Calculated properties

aqueous cleavage of the Si-N bond of SiF3-NHSiH3 (a cluster model of silicon nitride) by NH2OH (by its O), explicit solvation by 3 further H2O, 1 mol dm⁻³ etchant, by an associative mechanism by LC-ωPBE-D3(BJ)/SMD//B3LYP-D4 (remark: this method missed its lab check; the change with temperature is unreliable; another path, with a much lower barrier, may be taken instead; ωB97M-V's Si-N barriers are far below those from measured etch rates) => base-10 logarithm of the per-bond Eyring rate in s⁻¹ at 80 °C and an etchant concentration of 1 mol L⁻¹ 7.0
β-Si3N4(0001) (6.0 NH2/nm², 6.0 NH/nm²), F atom (no bond to the surface; accepting 3 H bonds from N) of reacted ClF3 (split into ClF2 (with no bond to the surface) and F (on N)), surface coverage 0.67 nm⁻² by r2SCAN+rVV10 (remark: other products may be lower) => smallest hydrogen–acceptor separation in hydrogen bonds donated to this atom by nitrogen 1.43 Å, perpendicular height above the outermost heavy atom of the adsorbate-free substrate 1.2 Å
wurtzite AlN with La on 8.33% of the cation sites, (0001) film at -1% biaxial strain, one quasi-random Al44La4N48 cell by r2SCAN+rVV10 (remark: not checked against measurements) => cell parameter a 3.148 Å, unit-cell parameter c 5.107 Å
H adatom on Mo(110) precovered with 10.7 Si atoms per nm², periodic surface cell of 1.12 square nanometres by rev-vdW-DF2 => d(H_ads–Si_surf), shortest 1.50 Å
CHOH(a) → CH(a) + OH(a), RhAl(110), Al/Rh termination by rev-vdW-DF2 => r(C···O) of the scissile bond in the transition structure 2.01 Å, magnitude of the imaginary frequency at the transition state in the rigid-slab approximation 247 cm⁻¹, Q_ads^TS (Bader, net) -0.92 e, zero-point energy contribution to the forward activation barrier -0.09 eV
Mo(C6H6)2 adsorbed on Mo/N-terminated β-Mo2N(001) by rev-vdW-DF2 => adsorption-induced change in zero-point energy -0.11 eV, net QTAIM charge on the adsorbate -0.59 e, work function shift on adsorption at 1 adsorbate per 1.62 nm² -0.55 eV, highest harmonic wavenumber of the adsorbate 3094 cm⁻¹
rhombohedral Ba2Mg17 (R-3m, no. 166), r2SCAN-relaxed structure by r2SCAN with spin–orbit coupling + Boltzmann transport with a constant relaxation time (remark: the same calculation in r2SCAN missed its lab check on Hall coefficients for a constant mean free path) => 295 K ordinary Hall coeff. (low field, B along a, − for electrons, + for holes) 1.58 ×10⁻¹⁰ m³/C, low-field ordinary Hall coefficient RH at 295 K for B ∥ c 6.40 ×10⁻¹⁰ m³/C, orientation-averaged normal Hall coefficient at 295 K (low field, negative for n-type conduction) 3.19 ×10⁻¹⁰ m³/C
a-InGaZnO (In:Ga:Zn = 3:1:2), Zn atom (bonded to 5 O; 3.45 Å from the defect) at interstitial H (charge -1; as H on metal; nearest metals In at 1.8 Å, Ga at 2.2 Å, Zn at 2.3 Å, In at 3.1 Å and In at 3.3 Å) by r2SCAN (remark: not checked against measurements; a learned potential made the glass; usually not the lowest form at this charge; without the cell's charged background, about 0.2 eV higher per unit of positive charge; with the core hole its sign may differ) => ΔEB(Zn 1s, initial state) with respect to the pristine-film Zn average -0.47 eV, Zn 1s BE shift (initial state only, same atom, defective minus pristine) -0.09 eV
Zn at the [1-100](11-23) STGB in hcp Ru (tilt axis [1-100], boundary plane (11-23)), solute replacing Ru at 0.6 Å from the GB plane, coverage of 1 atom per 0.83 nm² by r2SCAN (remark: this method missed its lab check) => solute binding energy relative to a substitutional site in bulk Ru, negative if bound -0.76 eV
gaseous COBr2⁻, doublet, anion of: carbonyl bromide by ωB97X-D3(BJ) => harmonic wavenumber of normal mode 1 of 6 in order of increasing frequency 70 cm⁻¹, harmonic wavenumber of normal mode 2 of 6 in order of increasing frequency 108 cm⁻¹, harmonic wavenumber of normal mode 3 of 6 in order of increasing frequency 167 cm⁻¹, harmonic wavenumber of normal mode 4 of 6 in order of increasing frequency 193 cm⁻¹, harmonic wavenumber of normal mode 5 of 6 in order of increasing frequency 479 cm⁻¹, harmonic wavenumber of normal mode 6 of 6 in order of increasing frequency 2039 cm⁻¹
Cu3Al (Pmmn), interstitial Al, with the a axis shorter than b by r2SCAN (remark: a host atom left its site as it relaxed; may depend on the cell's size; another form has nearly the same energy) => relaxation volume V_rel calculated with a supercell of 192 lattice sites 26.2 Å³, shortest defect–Cu distance 2.53 Å, Bader charge of the Al defect atom 1.44 e
hydroxylated m-ZrO2(-111) at a bridging OH coverage of 4.5 nm⁻², O atom (in CH3O3S; bonded to S, and to Zr of the surface; one of 2 alike) of reacted MeSO3H (split into CH3O3S (on Zr) and H (on O)), surface coverage 0.75 nm⁻² by PBEsol ΔSCF on r2SCAN+rVV10 geometries (remark: not checked against measurements; other products may be lower) => O 1s binding energy shift relative to O bonded to S in gas-phase methanesulfonic acid -1.40 eV